Compound	System	Theory	Remark	Gibbs free energy of reaction at 300 °C and 1 bar [kJ/mol]	Gibbs free energy of reaction at 400 °C and 1 bar [kJ/mol]
the gas-phase reaction SiCl3(CH2CH2CH3) + Si(OSiH3)3 → SiCl2(CH2CH2CH3) + SiCl(OSiH3)3	second reactant: a molecular model of an E′ centre, which is a threefold Si with an unpaired electron; surface modeled: silica	ωB97M-V//ωB97X-D3(BJ)	not checked against measurements	-32.1	-32.5
the gas-phase abstraction Cu(iPr-amd) + CH3 → Cu(CH3CH(CH2)NC(CH3)NCH(CH3)CH3) + CH4	iPr-amd: N,N'-diisopropylacetamidinate	ωB97M-V//ωB97X-D3(BJ)	this method missed its lab check on transition metals' reaction enthalpies	-32.7	-31.1
gas-phase reaction Al(CH3)3 + SiH3OSiOSiH3 → Al(Si(CH3)(OSiH3)2)(CH3)2	second reactant: a molecular model of a twofold Si, which is a silylene; surface modeled: silica	ωB97M-V//ωB97X-D3(BJ)	not checked against measurements; the new group bends back onto the metal, which a surface may not allow	-16.7	1.2